When InFe2O4 (R-3m) (-3% biaxial strain in the (0001) plane) is calculated with GGA-PBEsol, the εzz (z normal to the (0001) plane) is 3.299 %.

We ran GGA-PBE on InGaNAs (R3m) (-1.2% biaxial strain in the (0001) plane) and found that its εzz (z normal to the (0001) plane) is 1.104 %.